First-principles data

r2SCAN+rVV10 and r2SCAN predicts that Ag2InAlSe4 (I-4, #82) has a second-order elastic constant C11 of 72.4 GPa, a second-order elastic constant C12 of 52.0 GPa, a second-order elastic constant C13 of 51.9 GPa, a second-order elastic constant C33 of 65.3 GPa, a second-order elastic constant C44 of 16.1 GPa and a second-order elastic constant C66 of 21.8 GPa.